DFT results

## BiSbTe3 (P2/m), N on Te's site, an ordered alloy, on the 2n site with 1 Sb + 2 Bi neighbours at a mean 3.04 Å
HSE results
minimum N–Sb interatomic distance in charge state -1: 2.05 Å
nitrogen displacement from the lattice site in the -1 charge state: 0.98 Å